Simulation summary

SnRh3Si2 (space group Cmcm) by DFT-r2SCAN -> density 8.51 g/cm³, energy above competing phases 86 meV/atom, cohesive energy 5.48 eV/atom, states at Fermi level 0.37 per eV per atom
BiCuBa (space group P6_3/mmc) by DFT-r2SCAN -> density 7.34 g/cm³, energy above competing phases 52 meV/atom, cohesive energy 3.41 eV/atom, states at Fermi level 0.03 per eV per atom
K8O10P2 (space group C2/m) by DFT-r2SCAN -> density 2.47 g/cm³, energy above competing phases 74 meV/atom, cohesive energy 4.18 eV/atom
Pd9CaAs (space group P4mm) by DFT-r2SCAN -> density 10.05 g/cm³, energy above competing phases 31 meV/atom, cohesive energy 4.14 eV/atom, states at Fermi level 0.57 per eV per atom
Ho2LuNi2 (space group C2/m) by DFT-r2SCAN -> density 9.65 g/cm³, energy above competing phases 8 meV/atom, states at Fermi level 0.69 per eV per atom
Mo2ScCsO8 (space group P-3m1) by DFT-r2SCAN -> density 3.47 g/cm³, energy above competing phases -27 meV/atom, cohesive energy 5.82 eV/atom
AuNi2Mg3La3 (space group P-62m) by DFT-r2SCAN -> density 6.40 g/cm³, energy above competing phases 12 meV/atom, cohesive energy 3.67 eV/atom, states at Fermi level 0.76 per eV per atom
Cd2As2O7 (space group Fd-3m) by DFT-r2SCAN -> density 6.91 g/cm³, energy above competing phases 116 meV/atom, cohesive energy 3.84 eV/atom, states at Fermi level 0.06 per eV per atom
Gd2CF (space group R-3m) by DFT-r2SCAN -> density 8.50 g/cm³, energy above competing phases 71 meV/atom, cohesive energy 5.81 eV/atom, states at Fermi level 0.32 per eV per atom
Li5TeI3 (space group P-3m1) by r²SCAN+rVV10 -> density 3.49 g/cm³, energy above competing phases 42 meV/atom, cohesive energy 2.92 eV/atom
Cu2Ge5Se12 (space group I-4) by DFT-r2SCAN -> density 4.84 g/cm³, energy above competing phases 41 meV/atom, cohesive energy 3.29 eV/atom, states at Fermi level 0.21 per eV per atom
Sr4PNI2 (space group P2/m) by r²SCAN+rVV10 -> density 4.43 g/cm³, cohesive energy 3.85 eV/atom